DFT results

PBEsol predicts that scandium indium aluminum nitride (Sc3InAl2N6) (space group Cm) (biaxially strained by -1.5% in the (001) plane) (remark: doubtful) has an average ε∞ of 8.564 and a n∞ (orientational average) of 2.926. PBEsol gives sphalerite (ZnS) an average ε∞ of 6.067, a n∞ (orientational average) of 2.463 and a birefringence (ne − no) of 0.000. In experiments on it, the electronic permittivity is 5.07 (zincblende) and the refractive index is 2.36 (β, single crystal, at 600 nm). In experiments on ZnS (wurtzite, P63mc), the size of the birefringence is 0.004 (single crystal, at 1400 nm). PBEsol gives defect chalcopyrite HgGa2Se4 (space group I-4) (-1.5% uniaxial strain along [001]) (remark: doubtful) an average ε∞ of 9.059 and a n∞ (orientational average) of 3.010. PBE+D3(BJ) gives ordered WSe0.5Te1.5 (space group P3m1) (biaxially strained by -0.8% in the (0001) plane) (remark: doubtful) an average ε∞ of 16.17 and a n∞ (orientational average) of 4.021. PBE gives tungsten nitride (WN2) (space group Fd-3m) (+4.5% strain along the [001] axis, no transverse cell relaxation) (remark: doubtful) an average ε∞ of 13.75 and a n∞ (orientational average) of 3.708. LDA gives rock-salt LiCl (space group Fm-3m) an average ε∞ of 3.187, a n∞ (orientational average) of 1.785 and a birefringence (ne − no) of 0.000. As measured, it has an electronic permittivity of 2.78 and a refractive index of 1.66 (rocksalt, single crystal). PBEsol predicts that barium bismuth tantalum oxide (Ba2BiTaO6) (space group Pmm2) has an average ε∞ of 4.838 and a n∞ (orientational average) of 2.200. r2SCAN+D3(BJ) gives cesium niobium oxide (Cs3NbO8) (space group I-42m) (fixed Rb3NbO8 cell) an average ε∞ of 3.084, a n∞ (orientational average) of 1.756 and a birefringence (ne − no) of 0.013.